First-principles data

HgZnSe₂ (space group P3₂21) was studied in HSE06+D3, where its volume equals 23 Å³ per atom.
Sc₂AsSe (space group R3̄m) was studied in r²SCAN+rVV10, where its formation energy equals -1.8 eV per atom.